Calculated properties

r²SCAN predicts that La₃Pb in Pm-3m (remark: the magnetic order is undecided) has a largest atomic moment of 0.24 μB, a magnetisation of 0.10 T, a size of the spin polarisation at Fermi level of 15 % and a lead of parallel spins over the best other order of 3 meV per magnetic atom. r²SCAN predicts that TiCrC₂ in P6₃/mmc has a largest atomic moment of 0.62 μB, a magnetisation of 0.00 T, a size of the spin polarisation at Fermi level of 0.00 % and a lead of parallel spins over the best other order of -5 meV per magnetic atom.